First-principles data

an intermediate in the gas-phase ligand-exchange reaction MoO2F2 + Al(CH3)2Cl → MoO2ClF + Al(CH3)2F (singlet, both breaking and forming bonds present) was studied in ωB97X-D3(BJ), where its Al–F distance (bond formed in the reaction) equals 1.80 Å and its bond order (Mayer) of the Al–F bond formed on going from reactants to products equals 0.58. the product complex of the vapor-phase ligand redistribution MoF6 + Al(CH3)2Cl → MoClF5 + Al(CH3)2F (total electron spin 0) was studied in ωB97X-D3(BJ), where its Al–F distance (bond formed in the reaction) equals 1.83 Å and its bond order (Mayer) of the Al–F bond formed on going from reactants to products equals 0.53. the product complex of the gas-phase ligand exchange NbF5 + Al(N(CH3)2)3 → Nb(N(CH3)2)F4 + Al(N(CH3)2)2F (total electron spin 0) was studied in ωB97X-D3(BJ), where its Al–F distance (bond formed in the reaction) equals 1.68 Å and its bond order (Mayer) of the Al–F bond formed on going from reactants to products equals 1.10. gaseous AlF3(py) (py: pyridine) was studied in PBE0-D3(BJ), where its interatomic distance between the central aluminum atom and the fluorine atom of the ligand equals 1.657 Å, its interatomic distance between the central aluminum atom and the nitrogen atom of the ligand equals 1.969 Å, its intrinsic atomic orbital charge on the central Al equals 1.62 e and its QTAIM atomic charge q(Al) at the central atom equals 2.57 e. the transition state of the gas-phase ligand exchange MoF6 + Al(N(CH3)2)3 → Mo(N(CH3)2)F5 + Al(N(CH3)2)2F (elementary reaction 1 of 2 in the spin-singlet route) was studied in ωB97X-D3(BJ), where its Al–F distance (bond formed in the reaction) equals 2.20 Å and its bond order (Mayer) of the Al–F bond formed on going from reactants to products equals 0.17. Within PBE0-D3(BJ), gaseous AlF2 is found to have an interatomic distance between the central aluminum atom and the fluorine atom of the ligand of 1.647 Å, an intrinsic atomic orbital charge on the central Al of 1.21 e and a QTAIM atomic charge q(Al) at the central atom of 1.78 e. gaseous AlF3 was studied in PBE0-D3(BJ), where its interatomic distance between the central aluminum atom and the fluorine atom of the ligand equals 1.629 Å, its intrinsic atomic orbital charge on the central Al equals 1.81 e and its QTAIM atomic charge q(Al) at the central atom equals 2.57 e. Within ωB97X-D3(BJ), the product complex of the vapor-phase ligand redistribution MoO2F2 + Al(CH3)3 → MoO2(CH3)F + Al(CH3)2F (total electron spin 0) is found to have an Al–F distance (bond formed in the reaction) of 1.79 Å and a bond order (Mayer) of the Al–F bond formed on going from reactants to products of 0.64. Within ωB97X-D3(BJ), the product complex of the vapor-phase ligand redistribution GaF3 + AlH3 → GaHF2 + AlH2F (total electron spin 0) is found to have an Al–F distance (bond formed in the reaction) of 1.65 Å and a bond order (Mayer) of the Al–F bond formed on going from reactants to products of 1.10. an intermediate in the gas-phase ligand-exchange reaction HfF4 + Al(CH3)2Cl → HfClF3 + Al(CH3)2F (singlet, both breaking and forming bonds present) was studied in ωB97X-D3(BJ), where its Al–F distance (bond formed in the reaction) equals 1.78 Å and its bond order (Mayer) of the Al–F bond formed on going from reactants to products equals 0.66. the reactant complex (RC) of the silylation AlF3(g) + SiH2Cl2(g) → Al(SiHCl2)F2(g) + HF(g) (total electron spin 0) was studied in ωB97X-D3(BJ), where its r_Al–F (bond cleaved in the reaction) equals 1.67 Å, its Mayer bond order of the Al–F bond broken in the reaction equals 0.97, its r_H–Si (bond cleaved in the reaction) equals 1.46 Å, its Mayer bond order of the H–Si bond broken in the reaction equals 0.95, its Al–Si distance (bond formed in the reaction) equals 3.34 Å and its bond order (Mayer) of the Al–Si bond formed on going from reactants to products equals 0.00. the bimolecular gas-phase exchange PtF6 + AlH3 → PtHF5 + AlH2F was studied in ωB97X-D3(BJ), where its new Al–F bond length in the second product equals 1.66 Å, its Mayer bond order of the new Al-F bond in the second product equals 1.08 and its Hirshfeld atomic charge of Al in the second reaction product equals 0.61 e. an intermediate in the gas-phase ligand-exchange reaction MoF6 + AlCl3 → MoClF5 + AlCl2F (singlet, both breaking and forming bonds present) was studied in ωB97X-D3(BJ), where its Al–F distance (bond formed in the reaction) equals 1.77 Å and its bond order (Mayer) of the Al–F bond formed on going from reactants to products equals 0.64. Within B3LYP-D4/C-PCM, aqueous [AlF(H2O)4-F]⁺ (before any attack on the bond shown by the dash) is found to have an internuclear distance of the scissile Al–F bond to the leaving group of 1.732 Å. gaseous AlF3(PH3) was studied in PBE0-D3(BJ), where its interatomic distance between the central aluminum atom and the fluorine atom of the ligand equals 1.652 Å, its interatomic distance between the central aluminum atom and the phosphorus atom of the ligand equals 2.490 Å, its intrinsic atomic orbital charge on the central Al equals 1.55 e and its QTAIM atomic charge q(Al) at the central atom equals 2.54 e. gaseous AlFI2⁻ (doublet, anion of: fluorodiiodoaluminium) was studied in ωB97X-D3(BJ), where its internuclear separation R(Al–F) equals 1.693 Å, its Al–I distance (center to ligand) equals 2.588 Å, its angle F-Al-I equals 107 degrees and its I–Al–I angle equals 108 degrees.